Simulation summary

a-SiC:H (42 at.% H, Si40C44H60), reaction Si-Si + HCl → Si-Cl + H-Si of one molecule with one Si-Si bond, local environment of one typical 2.39 Å bond: 1 H, 2 C and 1 Si around the attacked Si, 2 C and 2 Si around the departing Si, with angles of 95°, 115° and 130° to the bond at the latter
functional: transition-state theory on r2SCAN+rVV10
remark: not checked against measurements; the glass is a bond-switching model; the highest of 2 saddles; no tunnelling or back reaction
log10 of the prefactor in s⁻¹ (including the zero-point term, 25 °C): 13.9
log10 of the rate constant in s⁻¹ (once the molecule is beside the bond, 400 °C): -1.2
log10 of the rate per bond in s⁻¹ (in equilibrium with the gas at 1 bar, 400 °C): -11.7
log10 of the prefactor in s⁻¹ (including the zero-point term, 400 °C): 13.2
log10 of the rate constant in s⁻¹ (once the molecule is beside the bond, 900 °C): 4.7
log10 of the rate per bond in s⁻¹ (in equilibrium with the gas at 1 bar, 900 °C): -4.2

CoO⁻ formation by electron attachment to gas-phase Co(O)H with loss of a neutral hydrogen atom
functional: ωB97M-V//ωB97X-D3(BJ)
remark: not checked against measurements; a ground state's spin is unsure
thermochemical threshold energy at 0 K: 0.91 eV